Compound & Space group & System & Method & Result \\
\hline
Nb₄MnCrB₄ & P4/m & - & PBEsol & D(E) averaged from about 0.2 eV below to about 0.2 eV above EF 0.451 states/eV per atom; VRH shear modulus G 197.5 GPa; Hill Young's modulus EH 479.9 GPa; c11 522.5 GPa; c12 142.6 GPa; c13 175.8 GPa \\
NiMoCl₆ & R3̄ & - & PBEsol & D(E) averaged from about 0.2 eV below to about 0.2 eV above EF 0.446 states/eV per atom; VRH shear modulus G 28.82 GPa; Hill Young's modulus EH 69.19 GPa; c11 66.85 GPa; c12 12.32 GPa; c13 25.96 GPa \\
FeMg₆Ge₂ & P6̄2m & - & optPBE-vdW & D(E) averaged from about 0.2 eV below to about 0.2 eV above EF 0.480 states/eV per atom; electron spin polarization in an energy window around EF -18.63 %; largest atomic spin magnetic moment 1.935 μB \\
CTe₂ & Cmce & P = 2 GPa & rVV10 & D(E) averaged from about 0.2 eV below to about 0.2 eV above EF 0.122 states/eV per atom; relative enthalpy ΔH vs. the P42/mnm polymorph -76.58 meV atom⁻¹ \\